Computed values

MACE-MPA-0 (machine-learned potential) gives the tetragonal MgHf4Zn(101) surface (P4/mmm) (12.2 Å film) a surface energy γ of 1.72 J m-2.
hybrid DFT (HSE06) gives the tetragonal AlP(001) surface (P4_2/mnm) (7.8 Å film) a theoretical bandgap of 2.78 eV. Experiment gives bulk AlP (phase not stated) a band gap of 2.45 eV (approximate).